Computed values

hexagonal Ti6GaPb (P-6m2), Pb_Ti (q = 0) (site 2 of 2), 24 atoms per supercell | DFT-PBE | electronic DOS in a window of about ±0.4 eV centered on the Fermi energy 1.183 states/eV per atom
Ti2AgCu (P4mm) | EAM (force field) (remark: doubtful: it relaxed to a cell whose proportions differ from the given one's by over 8%) | C44 68.46 GPa
orthorhombic SnSi2HfO8 (Pmmm) | DFT-PBE (remark: doubtful: it includes the strain energy of another functional's geometry) | ΔH_mix relative to Sn3HfO8 (Pmmm) and Si3HfO8 (Pmmm) 19.45 meV per atom
rhombohedral Ca2P (R-3m), (10-11) surface plane, 7.1 Å slab | DFT-r2SCAN | electronic DOS in a window of about ±0.2 eV centered on the Fermi energy 0.389 states/eV per atom
rhombohedral InGaSe2 (R3m) | PBE+D3(BJ) | bulk modulus B0 29 GPa
orthorhombic AlB2P2As (Imm2), Si_Al, sublattice concentration 1/5 | PBE+D3(BJ) (remark: doubtful: it includes the strain energy of another functional's geometry) | substitution energy E_sub 1.03 eV
ZnAl2 (P-3m1) | r2SCAN+D4 | electronic DOS in a window of about ±0.2 eV centered on the Fermi energy 0.324 states/eV per atom | ⟨vF⟩ 13.65 10⁵ m/s
HfScN2 (P4/mmm) | WC (remark: doubtful: it includes the strain energy of another functional's geometry) | ΔH_mix relative to HfN (Fm-3m) and ScN (Fm-3m) -86.74 meV per atom
InAlN2 (P3m1) | DFT-HSE06 | calculated widest band gap in the vicinity of the Fermi level 1.686 eV | calculated highest occupied to lowest unoccupied eigenvalue gap 1.686 eV; vs expt.: Al0.5In0.5N (alloy, wurtzite, P63mc): optical gap 2.56 eV (film, sputtered on sapphire, degenerate n-type 10^20-10^21 cm-3, Burstein-Moss shifted)
CsI3 (Pnma), (001) surface, 15.1 Å film | DFT-PBEsol | E_surf 0.09 J/m^2
TiMoSi2 (Pmm2), In substituting for Si (next to 2 Mo, 6 Si and 4 Ti), 1 in 16 | DFT (LDA) | a-axis length 3.130 angstrom | unit-cell edge length b 3.958 angstrom | cell length c 4.611 angstrom | doped-site bond distance d_avg, averaged over the 12 nearest neighbours 2.826 angstrom | change in cell volume per atom 1.608 %
Pb2SnSeTe2 (Imm2), (100) surface, 4.4 Å film | DFT-HSE06 | electron affinity (EA) 3.33 eV
monoclinic Ti5C2N3 (C2/m), W_Ti (next to 4 C and 2 N), sublattice concentration 1/15 | DFT-PBE | electronic DOS in a window of about ±0.4 eV centered on the Fermi energy 0.339 states/eV per atom
orthorhombic TaWO4 (Cmmm) | DFT (LDA) | electronic DOS in a window of about ±0.2 eV centered on the Fermi energy 0.438 states/eV per atom
rock-salt zinc oxide (Fm-3m), (110) surface plane, 9.0 Å slab | DFT-HSE06 | electron affinity (EA) 4.60 eV; vs expt.: ZnO (P63mc): electron affinity 4.2 eV
rhombohedral InGaN2 (R-3m), (11-20) surface plane, 9.4 Å slab | WC | work function Φ 4.74 eV